- Pb3SnSSe3 (Pmm2, #25), neutral vacancy on the Pb sublattice (site 1 of 3), 32-atom cell: HSE06 (remark: doubtful) calculated widest gap near the Fermi level 0.439 eV
- CuPS (Pnma, #62), C substituting for P, 1 in 8: HSE06 density of states within about 0.4 eV of the Fermi level 0.149 states/eV per atom
- SnPb2Mg2Se2Te3 (Imm2): HSE06 formation energy -0.7 eV per atom
- beta1-K2ThF6, neutral vacancy on the K sublattice, 27-atom cell: r²SCAN+D4 net spin moment of the cell 1 μB, largest spin moment on one atom 0.173 μB